Within DFT (PBEsol), tin carbide (#186) (-0.8% strain applied along the [1-100] axis) is found to have a strain energy E_s of 0.841 meV/atom and a uniaxial tensile stress (negative in compression) of -1.882 GPa.
Within PBE+D3(BJ), CuGaBr4 (C2/m) (-0.5% uniaxial strain along [010]) is found to have a strain energy E_s of 0.251 meV/atom.
An atomically thin sheet of VSnSe4 (biaxial strain ε_∥ = +0.8%) was studied in DFT (PBEsol), where its strain energy E_s equals 0.908 meV/atom and its mean in-plane stress (σ_xx + σ_yy)/2 (negative in compression) equals 0.595 N/m.
Pr2CN2O2 (#164) (+1.5% strain applied along the [11-20] axis) was studied in SevenNet-0 (machine-learned potential), where its strain energy E_s equals 1.128 meV/atom and its uniaxial tensile stress (negative in compression) equals 1.477 GPa.
Within MACE-MPA-0 (machine-learned potential), AgCuZn2 (#123) (ε = +4.5% along [110], all other strain components zero) is found to have a strain energy E_s of 12.73 meV/atom and a uniaxial tensile stress (negative in compression) of 5.849 GPa.
CoNi3 (#65) ((001) biaxial strain, ε = -2%) was studied in MACE-MPA-0 (machine-learned potential), where its strain energy E_s equals 12.13 meV/atom and its mean in-plane stress (negative in compression) equals -9.070 GPa.
Within PET-MAD-S 1.6+D3(BJ) (machine-learned potential), orthorhombic dicalcium germanide ((001) biaxial strain, ε = -0.5%) is found to have a strain energy E_s of 0.295 meV/atom and a mean in-plane stress (negative in compression) of -0.354 GPa.
Within DFT (r2SCAN), InBP2 (P-4m2) (+1.5% biaxial strain in the (001) plane) is found to have a strain energy E_s of 4.215 meV/atom and a mean in-plane stress (negative in compression) of 2.549 GPa.
InGaO3 (#155) ((0001) biaxial strain, ε = -0.75%) was studied in PET-OMat-S (machine-learned potential), where its strain energy E_s equals 1.391 meV/atom and its mean in-plane stress (negative in compression) equals -2.563 GPa.
Heusler Co2MnGa (#225) (ε = +4.5% along [110], all other strain components zero) was studied in SevenNet-l3i5 (machine-learned potential), where its strain energy E_s equals 20.06 meV/atom and its uniaxial tensile stress (negative in compression) equals 11.71 GPa.
silica (#19) (under biaxial strain of +1.5% in the (100) plane, other dimensions fixed) was studied in DFT (PBE), where its strain energy E_s equals 1.162 meV/atom and its mean in-plane stress (negative in compression) equals 0.884 GPa.
Within PBE+D3(BJ), HfSnSSe3 (P3m1) (-3% biaxial strain in the (0001) plane) is found to have a strain energy E_s of 21.19 meV/atom and a mean in-plane stress (negative in compression) of -4.820 GPa.